DFT results

## AlRu₄Hf₃ in Pmmm, orthorhombic
r2SCAN results
states at Fermi level with spin-orbit coupling: 0.27 per eV per atom
cohesive energy with spin-orbit coupling: 6.61 eV/atom